Relaxed structures from a DFT study of the reaction RhCl(PF3)2* → RhCl(PF3)* + PF3* on Rh(211) precovered with 7.9 O per nm²

They can include metastable forms and reference structures, such as a clean host or a free molecule. Learned potentials proposed many of the starting structures, and made any amorphous part.

A slab (O14Rh120), relaxed in rev-vdW-DF2 with the first 60 atoms held:
134
Lattice="13.4753 0 0 -2.6951 13.2031 0 0 0 25" pbc="T T F"
Rh 6.738 0 6
Rh -0.27 1.32 6
Rh 6.199 2.641 6
Rh -0.808 3.961 6
Rh 5.66 5.281 6
Rh -1.347 6.601 6
Rh 5.121 7.922 6
Rh -1.887 9.242 6
Rh 4.582 10.562 6
Rh -2.426 11.883 6
Rh 2.156 0.44 6.778
Rh 8.624 1.76 6.778
Rh 1.617 3.081 6.778
Rh 8.085 4.401 6.778
Rh 1.078 5.721 6.778
Rh 7.546 7.042 6.778
Rh 0.539 8.362 6.778
Rh 7.007 9.682 6.778
Rh 0 11.002 6.778
Rh 6.468 12.323 6.778
Rh 11.05 0.88 7.556
Rh 4.043 2.2 7.556
Rh 10.511 3.521 7.556
Rh 3.504 4.841 7.556
Rh 9.972 6.161 7.556
Rh 2.965 7.482 7.556
Rh 9.433 8.802 7.556
Rh 2.426 10.122 7.556
Rh 8.894 11.443 7.556
Rh 1.887 12.763 7.556
Rh 0 0 8.334
Rh 6.468 1.32 8.334
Rh -0.539 2.641 8.334
Rh 5.929 3.961 8.334
Rh -1.078 5.281 8.334
Rh 5.39 6.601 8.334
Rh -1.617 7.922 8.334
Rh 4.851 9.242 8.334
Rh -2.156 10.562 8.334
Rh 4.312 11.883 8.334
Rh 8.894 0.44 9.112
Rh 1.887 1.76 9.112
Rh 8.355 3.081 9.112
Rh 1.347 4.401 9.112
Rh 7.816 5.721 9.112
Rh 0.808 7.042 9.112
Rh 7.277 8.362 9.112
Rh 0.27 9.682 9.112
Rh 6.738 11.002 9.112
Rh -0.269 12.323 9.112
Rh 4.312 0.88 9.89
Rh 10.78 2.2 9.89
Rh 3.773 3.521 9.89
Rh 10.241 4.841 9.89
Rh 3.234 6.161 9.89
Rh 9.702 7.482 9.89
Rh 2.695 8.802 9.89
Rh 9.163 10.122 9.89
Rh 2.156 11.443 9.89
Rh 8.624 12.763 9.89
Rh 6.73 0.012 10.643
Rh 13.205 1.297 10.636
Rh 6.191 2.656 10.632
Rh 12.653 3.94 10.622
Rh 5.103 7.932 10.639
Rh -1.881 9.227 10.643
Rh 4.584 10.582 10.636
Rh 5.63 5.307 10.671
Rh 12.111 6.573 10.664
Rh 11.048 11.856 10.684
Rh 2.163 0.425 11.402
Rh 8.606 1.768 11.421
Rh 1.602 3.049 11.434
Rh 8.063 4.422 11.394
Rh 1.048 5.701 11.404
Rh 7.502 7.05 11.427
Rh 0.536 8.341 11.416
Rh 7.01 9.698 11.377
Rh 6.466 12.329 11.418
Rh -0.027 10.979 11.498
Rh 11.034 0.883 12.178
Rh 4.055 2.186 12.155
Rh 10.482 3.525 12.173
Rh 3.498 4.811 12.164
Rh 9.944 6.178 12.152
Rh 2.938 7.481 12.178
Rh 9.419 8.816 12.186
Rh 2.447 10.122 12.16
Rh 8.876 11.462 12.183
Rh 1.883 12.768 12.172
Rh 12.947 2.568 12.912
Rh 4.841 9.325 12.948
Rh 6.434 1.411 13.013
Rh 5.934 4.028 13.022
Rh 12.377 5.164 13.042
Rh 11.857 7.816 12.975
Rh 4.256 11.963 13.024
Rh 10.737 13.16 13.037
Rh 5.334 6.666 13.116
Rh -2.124 10.453 13.09
Rh 8.286 3.163 13.677
Rh 1.334 4.316 13.709
Rh 7.743 5.785 13.738
Rh 7.267 8.442 13.719
Rh 8.81 0.611 13.832
Rh 1.856 1.755 13.853
Rh 0.831 6.907 13.852
Rh 0.339 9.593 13.851
Rh -0.284 12.237 13.888
Rh 6.639 11.119 14.064
Rh 3.855 3.495 14.437
Rh 4.408 0.841 14.52
Rh 2.24 11.373 14.518
Rh 10.926 2.472 14.591
Rh 10.14 5.017 14.599
Rh 3.167 5.942 14.599
Rh 9.73 7.722 14.617
O -0.562 8.011 14.635
Rh 2.972 8.662 14.619
Rh 9.129 10.325 14.595
Rh 8.629 12.947 14.562
O 0.982 0.167 14.683
O 5.871 9.41 14.655
O 5.149 12.324 14.721
O 11.871 4.19 14.806
O 4.451 7.316 14.858
O 10.763 9.404 14.852
O 1.37 5.545 15.264
O 10.018 1.008 15.405
O 8.787 6.168 15.371
O 1.609 9.725 15.441
O 3.136 2.064 15.47
O 0.96 12.494 15.483
O 7.938 11.396 15.602
